With DFT-r2SCAN, we obtain for Na2Sn3O7 [P-1, triclinic] a cell volume per atom of 14 Å³/atom. With DFT-r2SCAN, we obtain for K6Ta4O13 [P4/mmm, tetragonal] an effective mass of electrons of 1.30 m_e. With r2SCAN+rVV10, we obtain for TlZr2AsSe2 [R-3m] a cell volume per atom of 24 Å³/atom. Calculations on ZnAl2As2Te [Cc, monoclinic] with DFT-r2SCAN yield a computed Eg of 1.9 eV.